Computed values

Compound, System, Theory, Remark, Mean bond length of O bound to 2 cations (at the polarization's negative face) [Å], Mean Bader charge of O bound to 2 cations (at the polarization's negative face) [e], Mean bond length of O bound to 3 cations (at the polarization's negative face) [Å], Mean Bader charge of O bound to 3 cations (at the polarization's negative face) [e], Mean bond length of OH bound to 2 cations (at the polarization's negative face) [Å], Mean Bader charge of OH bound to 2 cations (at the polarization's negative face) [e]
isolated slab with 6 metal-atom layers built from bulk ferroelectric Pca21 ZrO2 in the (001) orientation, "spontaneous polarization along c, positive termination gains 1 F⁻ and negative termination gains 1 H⁺, both per 27 Å²", r²SCAN+rVV10, not checked against measurements, 2.01, -1.24, 2.18, -1.35, 2.19, -0.68